- zinc molybdenum sulfide ZnMo3S4 (P1): HSE06 computed band gap 1.64 eV
- TiMnCo2As2 (Pmn21): r2SCAN (remark: the magnetic order is undecided) largest atomic moment 3.70 μB, magnetisation 0.00 T, size of the spin polarisation at Fermi level 0.0 %, lead of parallel spins over the best other order -1 meV per magnetic atom